Computed values

PET-MAD-S 1.6 (machine-learned potential) run on Ga4AlN2As3 (R3m) finished: c44 = 47.79 GPa, Poisson's ratio ν_H in the Hill approximation = 0.279, empirically estimated Vickers hardness = 7.454 GPa, polycrystalline longitudinal elastic wave velocity v_l = 5.529 km/s, speed of sound (shear waves, polycrystal) = 3.063 km/s, elastic Debye temperature θ_D = 390.3 K
PET-OMAD-S (machine-learned potential) run on Ruddlesden-Popper Ba2ZrO4 (I4/mmm) finished: c44 = 42.71 GPa, Poisson's ratio ν_H in the Hill approximation = 0.283, polycrystalline longitudinal elastic wave velocity v_l = 5.500 km/s, speed of sound (shear waves, polycrystal) = 3.027 km/s, elastic Debye temperature θ_D = 393.5 K
MACE-MPA-0 (machine-learned potential) run on Pt₄NiHg (P4/mmm, No. 123) finished: c44 = 56.98 GPa, Poisson's ratio ν_H in the Hill approximation = 0.387, polycrystalline longitudinal elastic wave velocity v_l = 3.844 km/s, speed of sound (shear waves, polycrystal) = 1.650 km/s, elastic Debye temperature θ_D = 221.5 K
GGA-PBEsol run on BaBi (P6̄m2, No. 187) finished: c44 = 17.01 GPa, Poisson's ratio ν_H in the Hill approximation = 0.294, polycrystalline longitudinal elastic wave velocity v_l = 2.658 km/s, speed of sound (shear waves, polycrystal) = 1.436 km/s, elastic Debye temperature θ_D = 135.3 K
MACE-MPA-0 (machine-learned potential) run on LiHg₂GaTe₄ (I4̄, No. 82) finished: c44 = 16.37 GPa, Poisson's ratio ν_H in the Hill approximation = 0.302, polycrystalline longitudinal elastic wave velocity v_l = 2.621 km/s, speed of sound (shear waves, polycrystal) = 1.395 km/s, elastic Debye temperature θ_D = 143.5 K
SevenNet-l3i5+D3(BJ) (machine-learned potential) run on Mg₂Ga₂S₂Se₃ (P3̄m1, No. 164) finished: c44 = 15.65 GPa, Poisson's ratio ν_H in the Hill approximation = 0.282
PET-MAD-S 1.6 (machine-learned potential) run on SbGa₄NAs₄ (R3m, No. 160) finished: c44 = 29.36 GPa, Poisson's ratio ν_H in the Hill approximation = 0.295, polycrystalline longitudinal elastic wave velocity v_l = 4.464 km/s, speed of sound (shear waves, polycrystal) = 2.406 km/s, elastic Debye temperature θ_D = 286.5 K
WC run on LiHfCoGe (F-43m) finished: c44 = 103.0 GPa, Poisson's ratio ν_H in the Hill approximation = 0.256, polycrystalline longitudinal elastic wave velocity v_l = 5.155 km/s, speed of sound (shear waves, polycrystal) = 2.954 km/s, elastic Debye temperature θ_D = 412.3 K
MACE-MPA-0 (machine-learned potential) run on Ca₄TaNbO₉ (P3c1, No. 158) finished: c44 = 40.27 GPa, Poisson's ratio ν_H in the Hill approximation = 0.309, polycrystalline longitudinal elastic wave velocity v_l = 6.139 km/s, speed of sound (shear waves, polycrystal) = 3.225 km/s, elastic Debye temperature θ_D = 446.1 K
r2SCAN meta-GGA run on CoMn₂TiO₆ (R3, No. 146) finished: c44 = 63.39 GPa, largest local spin magnetic moment μ_spin = 4.138 Bohr magnetons, Poisson's ratio ν_H in the Hill approximation = 0.321, polycrystalline longitudinal elastic wave velocity v_l = 7.529 km/s, speed of sound (shear waves, polycrystal) = 3.868 km/s, elastic Debye temperature θ_D = 597.3 K
MACE-MPA-0 (machine-learned potential) run on CsTlCd2Sb2 (P-3m1) finished: c44 = 10.77 GPa, Poisson's ratio ν_H in the Hill approximation = 0.303, polycrystalline longitudinal elastic wave velocity v_l = 2.240 km/s, speed of sound (shear waves, polycrystal) = 1.190 km/s, elastic Debye temperature θ_D = 120.4 K
DFT-LDA run on Mg₂NiCd (Fm3̄m, No. 225) finished: c44 = 64.70 GPa, Poisson's ratio ν_H in the Hill approximation = 0.333